According to r2SCAN meta-GGA, tin-doped tetragonal Hf0.5Zr0.5O2 (P42/nmc) with 6.25% of cation sites taken by Sn and 1.56% of O sites empty without charge compensation (stress-free, Hf15Zr15Sn2O63 SQS supercell, one configuration) (remark: the same calculation in r2SCAN+rVV10 missed its lab check; the tetragonal cell is distorted, and is tetragonal only on average) has a mean static dielectric constant at fixed strain of 54.1, a smallest principal component of the clamped static dielectric tensor of 18.8, a median principal value of the static relative permittivity tensor, constant strain of 57.7 and a largest principal static relative permittivity ε^S of 85.8.
According to DFT (PBEsol), tetragonal (P42/nmc) ZrO2 with Y on 6.25% of the cation sites and compensating vacancies on 1.56% of the O sites (clamped to the polar phase's (111) plane at 0% biaxial strain, in its own lowest orientation, one quasi-random Zr30Y2O63 cell) (remark: the same calculation in r2SCAN+rVV10 missed its lab check) has a mean static dielectric constant at fixed strain of 42.9, an out-of-plane static permittivity at fixed strain, fourfold axis about 55° from the film normal of 41.2, a smallest principal component of the clamped static dielectric tensor of 22.1, a median principal value of the static relative permittivity tensor, constant strain of 52.9 and a largest principal static relative permittivity ε^S of 53.8.
According to r²SCAN+rVV10 with PBEsol's Born charges and ε∞, TiO2:Sc,Li (rutile, 2 Sc_Ti + 2 Li_i in 8 f.u.) (lowest-energy configuration found, relaxed to zero stress, space group C2, ideal rutile axes with a ≤ b, single domain at 0 K and constant strain) (remark: this method missed its lab check; the cell is polar, so this may be a frozen ferroelectric's response; undoped rutile TiO2 comes out much too soft) has an isotropic average of the static dielectric tensor of 53.0, a static dielectric constant ε0 in the a direction of 40.2, a zero-frequency dielectric constant for E ∥ b of 47.5 and a total (ionic + electronic) dielectric constant in the c direction of 71.2.
At the DFT (PBEsol) level, monoclinic (P21/c) HfO2 with uncompensated vacancies on 3.12% of the O sites (stress-free, Hf32O62 cell) (remark: not checked against measurements) shows a mean static dielectric constant at fixed strain of 18.6, a mean electronic dielectric constant of 5.49, a smallest principal component of the clamped static dielectric tensor of 15.2, a median principal value of the static relative permittivity tensor, constant strain of 19.3 and a largest principal static relative permittivity ε^S of 21.3.
According to HSE06 hybrid DFT, P42/nmc-phase ZrO2 whose cation sites are 3.12% Nb and whose anion sites are 1.56% N (stress-free, Zr31NbO63N SQS supercell, one configuration) (remark: the same calculation in r2SCAN+rVV10 missed its lab check) has a mean static dielectric constant at fixed strain of 52.9, a smallest principal component of the clamped static dielectric tensor of 18.6, a median principal value of the static relative permittivity tensor, constant strain of 67.5 and a largest principal static relative permittivity ε^S of 72.5.
According to r²SCAN+rVV10, the polar Pca2₁ phase of Hf0.5Zr0.5O2 with 6.25 cat.% Al and compensating vacancies on 1.56% of O sites ((111) film, +1% biaxial strain, one Hf15Zr15Al2O63 SQS) (remark: not checked against measurements) has a mean static dielectric constant at fixed strain of 25.7, a low-frequency dielectric constant along the growth direction at constant strain of 26.9, a mean electronic dielectric constant of 4.78, a static k value along the long a-axis at fixed strain of 20.5, a low-frequency dielectric constant along [010], clamped cell of 27.0 and a static relative permittivity εr along the polar c-axis at constant strain of 29.8.
At the r2SCAN meta-GGA level, tetragonal (P42/nmc) ZrO2 with Ba on 3.12% of the cation sites and compensating vacancies on 1.56% of the O sites (clamped to the polar phase's (001) plane at 0% biaxial strain, in its own lowest orientation, one quasi-random Zr31BaO63 cell) (remark: the same calculation in r2SCAN+rVV10 missed its lab check; the tetragonal cell is distorted, and is tetragonal only on average; linear only in small fields) shows a mean static dielectric constant at fixed strain of 41.2, a clamped out-of-plane static dielectric constant with the c axis lying in the film plane of 44.9, a smallest principal component of the clamped static dielectric tensor of 20.4, a median principal value of the static relative permittivity tensor, constant strain of 44.8 and a largest principal static relative permittivity ε^S of 58.5.
At the DFT-LDA level, RP-structured Sr4Ti3O10 ((001) film at -0.5% biaxial strain, space group Cmce, the ideal Ruddlesden-Popper cell's axes a ≤ b, single domain at 0 K and fixed strain) (remark: the same calculation in r2SCAN+rVV10 missed its lab check) shows an isotropic average of the static dielectric tensor of 103, a total (electronic + ionic) out-of-plane dielectric constant of 37.5, a static dielectric constant ε0 in the a direction of 136, a zero-frequency dielectric constant for E ∥ b of 136 and a total (ionic + electronic) dielectric constant in the c direction of 37.5.
At the DFT-LDA level, baddeleyite-type (P21/c) HfO2 with Si substituting 6.25% of the cations and uncompensated vacancies on 3.12% of the O sites (stress-free, Hf30Si2O62 SQS supercell, one configuration) (remark: not checked against measurements) shows a mean static dielectric constant at fixed strain of 17.2, a mean electronic dielectric constant of 5.10, a smallest principal component of the clamped static dielectric tensor of 14.9, a median principal value of the static relative permittivity tensor, constant strain of 17.2 and a largest principal static relative permittivity ε^S of 19.6.
At the DFT-LDA level, monoclinic ZrO2, space group P21/c, doped with gadolinium (12.5% of cation sites) and containing 3.12% compensating oxygen vacancies (in-plane cell vectors of the polar phase's (001) plane scaled by -2% biaxial strain, own orientation of lowest energy, one special quasi-random Zr28Gd4O62 cell) (remark: not checked against measurements) shows a mean static dielectric constant at fixed strain of 18.5, a clamped out-of-plane static dielectric constant with the long axis normal to the film and the 2-fold axis in-plane of 16.3, a mean electronic dielectric constant of 5.17, a smallest principal component of the clamped static dielectric tensor of 16.2, a median principal value of the static relative permittivity tensor, constant strain of 19.0 and a largest principal static relative permittivity ε^S of 20.2.
At the r²SCAN+rVV10 level, monoclinic Hf0.5Zr0.5O2, space group P21/c, doped with barium (3.12% of cation sites) and containing 1.56% compensating oxygen vacancies (in-plane cell vectors of the polar phase's (111) plane scaled by -1% biaxial strain, own orientation of lowest energy, one special quasi-random Zr16Hf15BaO63 cell) (remark: not checked against measurements; the monoclinic phase is strongly distorted) shows a mean static dielectric constant at fixed strain of 28.0, a static relative permittivity perpendicular to the film, strain fixed, long axis ~55° and twofold axis ~55° from the normal, normal in its acute angle of 28.1, a mean electronic dielectric constant of 4.71, a smallest principal component of the clamped static dielectric tensor of 18.7, a median principal value of the static relative permittivity tensor, constant strain of 24.8 and a largest principal static relative permittivity ε^S of 40.6.
At the DFT (PBEsol) level, baddeleyite-type (P21/c) Hf0.25Zr0.75O2 with 1.56% of O sites left empty and no charge compensation of the vacancies (stress-free, Zr24Hf8O63 SQS supercell, one configuration) (remark: not checked against measurements) shows a mean static dielectric constant at fixed strain of 20.0, a mean electronic dielectric constant of 5.43, a smallest principal component of the clamped static dielectric tensor of 16.3, a median principal value of the static relative permittivity tensor, constant strain of 20.8 and a largest principal static relative permittivity ε^S of 23.0.
At the r2SCAN meta-GGA level, aluminum–cerium co-doped tetragonal HfO2 (P42/nmc), on 12.5% and 6.25% of cation sites respectively, with 3.12% of O sites vacant as compensation (stress-free, Hf26Al4Ce2O62 SQS supercell, one configuration) (remark: the same calculation in r2SCAN+rVV10 missed its lab check; the tetragonal cell is distorted, and is tetragonal only on average) shows a mean static dielectric constant at fixed strain of 28.8, a smallest principal component of the clamped static dielectric tensor of 20.1, a median principal value of the static relative permittivity tensor, constant strain of 27.7 and a largest principal static relative permittivity ε^S of 38.7.
According to r2SCAN meta-GGA, monoclinic (P21/c) Hf0.5Zr0.5O2 with V on 12.5% of the cation sites and N on 6.25% of the anion sites (stress-free, one quasi-random Hf14Zr14V4O60N4 cell) has a mean static dielectric constant at fixed strain of 20.7, a smallest principal component of the clamped static dielectric tensor of 16.9, a median principal value of the static relative permittivity tensor, constant strain of 22.0 and a largest principal static relative permittivity ε^S of 23.2.
At the DFT (PBEsol) level, perovskite-type BaZrO3 ((001) film, 0% epitaxial strain, C2/m phase, pseudocubic a ≤ b, monodomain, at constant strain and T = 0 K) (remark: not checked against measurements; its symmetry isn't settled) shows an isotropic average of the static dielectric tensor of 56.8, a total (electronic + ionic) out-of-plane dielectric constant of 52.5, a static dielectric constant ε0 in the a direction of 58.7, a zero-frequency dielectric constant for E ∥ b of 59.3 and a total (ionic + electronic) dielectric constant in the c direction of 52.5.
According to DFT-LDA, TiO2 (rutile) ((100) film clamped to the lattice of RuO2, space group Pnn2, the ideal rutile cell's axes, single domain at 0 K and fixed strain) (remark: the same calculation in r2SCAN+rVV10 missed its lab check; the cell is polar, so this may be a frozen ferroelectric's response; undoped rutile TiO2 comes out much too soft) has an isotropic average of the static dielectric tensor of 103, a total (electronic + ionic) out-of-plane dielectric constant of 119, a static dielectric constant ε0 in the a direction of 119, a zero-frequency dielectric constant for E ∥ b of 103 and a total (ionic + electronic) dielectric constant in the c direction of 88.6.
According to DFT-LDA, tetragonal (P42/nmc) Hf0.5Zr0.5O2 with N on 1.56% of the anion sites and F on 1.56% of the anion sites (stress-free, one quasi-random Hf16Zr16O62NF cell) (remark: the same calculation in r2SCAN+rVV10 missed its lab check; functionals disagree widely) has a mean static dielectric constant at fixed strain of 47.9, a smallest principal component of the clamped static dielectric tensor of 19.9, a median principal value of the static relative permittivity tensor, constant strain of 59.4 and a largest principal static relative permittivity ε^S of 64.4.
At the DFT-LDA level, Ruddlesden-Popper Sr5Ti4O13 ((001) film at -3% biaxial strain, space group Ccce, the ideal Ruddlesden-Popper cell's axes a ≤ b, single domain at 0 K and fixed strain) (remark: the same calculation in r2SCAN+rVV10 missed its lab check) shows an isotropic average of the static dielectric tensor of 69.2, a total (electronic + ionic) out-of-plane dielectric constant of 82.0, a static dielectric constant ε0 in the a direction of 62.8, a zero-frequency dielectric constant for E ∥ b of 62.8 and a total (ionic + electronic) dielectric constant in the c direction of 82.0.
At the DFT-LDA level, tetragonal (P42/nmc) ZrO2 with Y on 12.5% of the cation sites and compensating vacancies on 3.12% of the O sites, with the dopants filling adjacent cation planes in turn, normal to the polar phase's c axis (stress-free, Zr28Y4O62 cell) (remark: the same calculation in r2SCAN+rVV10 missed its lab check; the cell is held, and may deform if free) shows a mean static dielectric constant at fixed strain of 30.6, a smallest principal component of the clamped static dielectric tensor of 28.8, a median principal value of the static relative permittivity tensor, constant strain of 30.9 and a largest principal static relative permittivity ε^S of 32.3.
At the HSE06 hybrid DFT level, monoclinic (P21/c) Hf0.5Zr0.5O2 with Ta on 6.25% of cation sites and N on 3.12% of anion sites (stress-free, Hf15Zr15Ta2O62N2 SQS supercell, one configuration) shows a mean static dielectric constant at fixed strain of 18.6, a smallest principal component of the clamped static dielectric tensor of 15.6, a median principal value of the static relative permittivity tensor, constant strain of 19.3 and a largest principal static relative permittivity ε^S of 20.7.
According to r2SCAN meta-GGA, yttrium and tantalum co-doped HfO2, monoclinic P21/c polymorph, 6.25% and 6.25% of cation sites respectively (in-plane cell vectors of the polar phase's (001) plane scaled by 0% biaxial strain, own orientation of lowest energy, one special quasi-random Hf28Y2Ta2O64 cell) (remark: not checked against measurements) has a mean static dielectric constant at fixed strain of 18.3, a clamped out-of-plane static dielectric constant with the long axis normal to the film and the 2-fold axis in-plane of 15.3, a mean electronic dielectric constant of 4.60, a smallest principal component of the clamped static dielectric tensor of 14.9, a median principal value of the static relative permittivity tensor, constant strain of 19.8 and a largest principal static relative permittivity ε^S of 20.2.
According to DFT-LDA, anatase-phase TiO2 with 1 Ti replaced by Y and 1 O replaced by F in a cell of 16 formula units (lowest arrangement found, stress-free, space group Pm, the ideal anatase cell's axes a ≤ b, single domain at 0 K and fixed strain) (remark: the same calculation in r2SCAN+rVV10 missed its lab check; the cell is polar, so this may be a frozen ferroelectric's response; its symmetry isn't settled) has an isotropic average of the static dielectric tensor of 59.3, a static dielectric constant ε0 in the a direction of 61.8, a zero-frequency dielectric constant for E ∥ b of 90.3 and a total (ionic + electronic) dielectric constant in the c direction of 25.8.
At the r2SCAN meta-GGA level, monoclinic Hf0.5Zr0.5O2, space group P21/c, doped with magnesium (3.12% of cation sites) and containing 1.56% compensating oxygen vacancies (in-plane cell vectors of the polar phase's (111) plane scaled by +1% biaxial strain, own orientation of lowest energy, one special quasi-random Zr16Hf15MgO63 cell) (remark: not checked against measurements) shows a mean static dielectric constant at fixed strain of 19.8, a static εzz at fixed strain, z along the film normal, the long axis at about 55° and the twofold axis at about 55° to z, and z within the obtuse angle of 21.4, a mean electronic dielectric constant of 4.80, a smallest principal component of the clamped static dielectric tensor of 17.1, a median principal value of the static relative permittivity tensor, constant strain of 20.5 and a largest principal static relative permittivity ε^S of 21.7.
According to r2SCAN meta-GGA, tetragonal HfO2:Ti (P42/nmc, Ti at 9.38% of cations) (stress-free, Hf29Ti3O64 SQS supercell, one configuration) (remark: the same calculation in r2SCAN+rVV10 missed its lab check; the tetragonal cell is distorted, and is tetragonal only on average; the cell is held, and may deform if free; linear only in small fields) has a mean static dielectric constant at fixed strain of 53.1, a smallest principal component of the clamped static dielectric tensor of 18.1, a median principal value of the static relative permittivity tensor, constant strain of 52.3 and a largest principal static relative permittivity ε^S of 88.9.